* orthorhombic Cs₂Zn₇CdP₂As₄ in Fmm2: WC (remark: doubtful: it includes the strain energy of another functional's geometry) excess enthalpy over a mechanical mixture of P4/mmm CsZn₄PAs₂ and P4/mmm CsCd₄PAs₂ 10.04 meV/atom